First-principles data

PBEsol run on FeCoNi2 in Pmm2, +1.6% biaxial strain in the (010) plane finished: net magnetization = 1.39 μB/atom
GW (G₀W₀@PBE) run on BCT-ZnO finished: theoretical direct gap Eg,dir = 1.970 eV; vs measured: ZnO (hexagonal, P63mc): band gap = 3.3 eV